Compound & Space group & System & measured & Method & Remark & Result \\
\hline
Rb3OsS4 & I4/mmm & - & - & DFT-PBEsol & - & V/N 28.2 Å^3/atom \\
orthorhombic Zr2HgAl & Amm2 & - & - & LAK & doubtful: it includes the strain energy of another functional's geometry & formation enthalpy -0.15 eV atom⁻¹ \\
trigonal YGeTaO6 & P-31m & - & - & DFT-PBEsol & - & electron effective mass m* 1.83 mₑ \\
trigonal HfW2O8 & P-3m1 & +2% biaxial strain in (0001), no Poisson relaxation & - & rev-vdW-DF2 & - & mean nearest-neighbor separation 1.816 angstrom; minimum first-shell distance around O 1.741 angstrom; maximum first-shell O–neighbour separation r_max 1.821 angstrom \\
tetragonal CrNi6As & P4/mmm & - & - & MACE-MPA-0 (machine-learned potential) & without LO-TO splitting & highest phonon wavenumber at q = 0 (without LO–TO splitting) 249 1/cm \\
NbW4 & I4/m & - & - & HISS & - & density of states within about 0.2 eV of the Fermi energy 0.284 states/eV per atom \\
B2 FeRh & - & - & ordered moment 3.2 μB (CsCl type, for Fe, antiferromagnetic phase, neutron diffraction) & DFT-r2SCAN & - & elastic constant C12 178.1 GPa; elastic constant C44 105.7 GPa; maximum spin magnetic moment on a single atom 3.382 μ_B; VRH Poisson's ratio 0.327; longitudinal sound speed in the polycrystalline material 5.846 km/s; polycrystalline transverse sound velocity 2.965 km/s \\
orthorhombic ordered Mg0.75Hg0.25Se0.5Te0.5 & Amm2 & - & - & DFT-PBEsol & - & electron effective mass m* 0.10 mₑ \\